r²SCAN gives interstitial N in α-quartz SiO2 (space group P3221) (in its lowest form at each charge) (remark: not checked against measurements) a (0/1+) level relative to the valence band maximum of 1.45 eV, a shift per unit pressure of the (+1/0) defect level measured from the valence band edge, ET − EV of 23 meV/GPa and a shift per unit pressure of the (+1/0) trap depth measured from the conduction band edge, EC − ET of 71 meV/GPa.